Computed values

compound & space group & system & functional & ¹³C isotropic hyperfine parameter a_iso [MHz] & anisotropic ¹³C HFC A_aniso (A∥ = A_iso + 2A_aniso) [MHz] & atomic spin population (Voronoi partitioning) [electrons] \\
\hline
C & Fd-3m, No. 227 & complex formed by beryllium at a substitutional site and magnesium at a substitutional site, charge 0, spin 1, about C3v symmetry, nucleus: C with 4 C at 1.53 to 1.55 Å, 2.38 Å from the atom with the most spin, mean of 3 alike & PBEsol on HSE06 geometries & 9.93 & 2.08 & 0.030 \\
4H-CSi & - & complex formed by a chlorine substitutional on carbon and a nitrogen substitutional on carbon, 4H polytype, charge +1, spin 1/2, on the hexagonal site of C and the hexagonal site of C, about C1 symmetry, nucleus: C with 4 Si at 1.87 to 1.90 Å, 4.41 Å from the atom with the most spin & DD-PBE0 on HSE06 geometries & 23.3 & 1.39 & 0.015 \\